Simulation summary

1. Ba2SeH2 (space group P-3m1, trigonal), 8 GPa: PBEsol calculated smallest direct gap 1.617 eV
2. Rb2TeO2F4 (space group I4/m, tetragonal), -0.8% uniaxial strain parallel to [001]: r²SCAN (remark: without LO-TO splitting) highest zone-center phonon frequency 833 cm-1